Calculated properties

[r²SCAN] AgBiF4 in P4/mmm, (100) surface, ending in half a plane of BiF2 over AgF2, from the bulk band edges: valence band maximum below the vacuum level = 5.4 eV
[HSE06] CaLaFeSbO6 in P1, (100) surface, ending in O over O, O and CaLaFeSb, from the bulk band edges: valence band maximum below the vacuum level = 4.7 eV
[r2SCAN+rVV10] Ag2 Se2 Sn1 Te1(110) slab in #36, top layer half a layer of Se, then Ag, from the bulk band edges: valence band maximum below the vacuum level = 5.4 eV
[r2SCAN+U] F5 Fe1 Mn1(11-2) slab in #15, top layer 2 F, then F, from the bulk band edges: valence band maximum below the vacuum level = 7.0 eV
[r²SCAN] half-Heusler TiNiSn(100) slab, top layer Ni, then TiSn, from the bulk band edges: valence band maximum below the vacuum level = 4.4 eV
[r²SCAN] Ba6 Fe8 S15(101) slab in #87, top layer Fe, then 3 S, from the bulk band edges: valence band maximum below the vacuum level = 5.0 eV
[HSE06] CaCN2 in Pnma, (100) surface, ending in N over Ca, from the bulk band edges: valence band maximum below the vacuum level = 5.8 eV
[HSE06] Ag2 Be1 S4 Sn1(103) slab in #121, top layer Ag, then S, from the bulk band edges: valence band maximum below the vacuum level = 6.0 eV
[r2SCAN+rVV10] ordered SrSn0.5Ge0.5Te2(111) slab in #10, top layer Sr2SnGeTe4, then Sr2SnGeTe4, from the bulk band edges: valence band maximum below the vacuum level = 4.2 eV
[HSE06] thortveitite-type Mg2As2O7(111) slab, top layer O, then O and Mg, from the bulk band edges: valence band maximum below the vacuum level = 8.7 eV
[HSE06] Ba4 Hf3 O10(001) slab in #139, top layer O, then Ba, from the bulk band edges: valence band maximum below the vacuum level = 4.7 eV
[r2SCAN+rVV10] Cd4BeSe5 in I-4, (110) surface, ending in half a plane of Se over Cd, from the bulk band edges: valence band maximum below the vacuum level = 5.6 eV